Zr3PdAl3Ge2 (P31m, no. 157), Zn_Ge, sublattice concentration 1/6 / DFT-HSE06 (remark: doubtful: it includes the strain energy of another functional's geometry) / substitution energy 0.5 eV
La2Rh3Ge (P6_3/mmc, no. 194), Sb_Ge, sublattice concentration 1/6 / vdW-DF-C09 (remark: doubtful: it includes the strain energy of another functional's geometry) / substitution energy 0.1 eV
CuBiHfS4 (Imma, no. 74), Zr_Hf, sublattice concentration 1/4 / DFT-HSE06 / substitution energy 0.0 eV
Mg4As3 (I-43d, no. 220), Ag_Mg, sublattice concentration 1/16 / DFT-PBEsol / substitution energy 0.7 eV
Ru3Pt (P63/mmc), Ag substituting for Ru, 1 in 18 / SevenNet-l3i5 (machine-learned potential) / substitution energy 1.3 eV
stibnite Sb2S3 (Pnma), Pb substituting for Sb (3-fold site), 1 in 16 / r²SCAN+D3(BJ) / substitution energy 0.1 eV
yttrium oxyorthogermanate (C2/c, no. 15), C_O (site 5 of 5), sublattice concentration 1/20 / BEEF-vdW (remark: doubtful: it includes the strain energy of another functional's geometry) / substitution energy 8.0 eV
Ru2FeAl (R-3m, no. 166), Ir_Ru, sublattice concentration 1/16 / PET-OMat-S (machine-learned potential) / substitution energy -0.5 eV
TiCrN2 (P-3m1), Mn substituting for Cr (site 1 of 2), 1 in 12 / PET-OMat-S (machine-learned potential) (remark: not the ground state) / substitution energy 0.4 eV
Ca2BeN2 (I4/mmm, no. 139), O_N, sublattice concentration 1/10 / DFT-HSE06 (remark: doubtful: it includes the strain energy of another functional's geometry) / substitution energy -2.3 eV
Ti6Ga2P (P-62m, no. 189), Hf_Ti (12-fold site), sublattice concentration 1/18 / r²SCAN+rVV10 (remark: doubtful: it includes the strain energy of another functional's geometry) / substitution energy 0.5 eV
TiMoGe4 (C2/m, no. 12), Ti-site vanadium, sublattice concentration 1/6 / r²SCAN+D3(BJ) (remark: doubtful: it includes the strain energy of another functional's geometry) / substitution energy 0.6 eV
La3YPt8 (Cm), Ba substituting for La (next to 4 La and 12 Pt), 1 in 9 / PET-OMat-S (machine-learned potential) / substitution energy 1.1 eV
Rb5NaO2Te (P4/mmm, no. 123), Cl_Te, sublattice concentration 1/4 / MS0 (remark: doubtful: it includes the strain energy of another functional's geometry) / substitution energy -0.6 eV
molybdenum (Im-3m, no. 229), Rh_Mo, sublattice concentration 1/32 / DFT-r2SCAN / substitution energy 0.5 eV
fergusonite yttrium niobate, Ag_Y, sublattice concentration 1/8 / DFT-r2SCAN / substitution energy 12.3 eV
HfVSi2O7 (C2, no. 5), N_O (site 1 of 4), sublattice concentration 1/21 / DFT-PBEsol / substitution energy 2.8 eV
MoIr3 (P6_3/mmc, no. 194), In_Ir, sublattice concentration 1/18 / DFT-r2SCAN / substitution energy 1.7 eV
ZrIr2Zn (Fm-3m), Ru substituting for Ir, 1 in 16 / DFT-PBEsol / substitution energy 0.4 eV
Ta4W3 (R-3m, no. 166), Zr_Ta (next to 4 Ta and 4 W), sublattice concentration 1/16 / TM (remark: doubtful: it includes the strain energy of another functional's geometry) / substitution energy 0.7 eV
NbRu2Al (Fm-3m), Pd substituting for Ru, 1 in 16 / DFT-r2SCAN / substitution energy 1.2 eV
α-copper indium diselenide, Y_In, sublattice concentration 1/8 / BEEF-vdW (remark: doubtful: it includes the strain energy of another functional's geometry) / substitution energy -2.4 eV
HMnNiO3 (Cmc21), Au substituting for Mn, 1 in 4 / DFT-HSE06 / substitution energy 5.1 eV
Li3ClI2 (Imm2, no. 44), Te_I, sublattice concentration 1/10 / DFT-HSE06 / substitution energy 2.3 eV
Pt2CuIn4 (R-3m, no. 166), Ag_Pt, sublattice concentration 1/8 / DFT-PBEsol / substitution energy 1.2 eV
Pt3Bi2Se2 (I2_13, no. 199), Pb_Pt, sublattice concentration 1/12 / AM05 (remark: doubtful: it includes the strain energy of another functional's geometry) / substitution energy 1.5 eV
K2LiAlH6 (Fm-3m), Sr substituting for K, 1 in 8 / LAK (remark: doubtful) / substitution energy 0.6 eV
K2PbSn2Se4 (C2/m, no. 12), Sb_Sn, sublattice concentration 1/12 / BLYP+D3 (remark: doubtful: it includes the strain energy of another functional's geometry) / substitution energy 1.0 eV
O1-nickel dioxide, Ru_Ni, sublattice concentration 1/9 / LAK (remark: doubtful: it includes the strain energy of another functional's geometry) / substitution energy -0.1 eV
Cu2ZnSiSe2Te2 (C2, no. 5), Ge_Si, sublattice concentration 1/4 / DFT (LDA) (remark: doubtful: it includes the strain energy of another functional's geometry) / substitution energy 0.2 eV
HgZn3Se2Te2 (P3m1, no. 156), P_Se (next to 4 Zn), sublattice concentration 1/8 / r²SCAN+rVV10 / substitution energy 1.3 eV
MgCd2Se3 (Cm, no. 8), P_Se (site 2 of 6), sublattice concentration 1/12 / DFT-r2SCAN / substitution energy 2.5 eV